crystal  symmetry  system  functional  electron work function [eV]
cubic In₇Te  Fm3̄m  (110) surface  r²SCAN+rVV10  4.35
tetragonal ScZr₂Ga₂  P4/mbm  (100) surface  DFT-r2SCAN  3.67
monoclinic Sc₃Se₂S₂  C2/m  (001) surface  r²SCAN+rVV10  4.32
orthorhombic SrCaZn  Pnma  (001) surface  DFT-r2SCAN  2.59
rhombohedral Mg₂BiN  R3̄m  (101̄4) surface  DFT-r2SCAN  3.85
hexagonal IrAl₃  P6₃/mmc  (101̄1) surface  DFT-r2SCAN  4.25
B20 ReSi  -  (201) surface  DFT-r2SCAN  4.78
orthorhombic Ti₄SiC₂  Cmcm  (011) surface  DFT-r2SCAN  4.08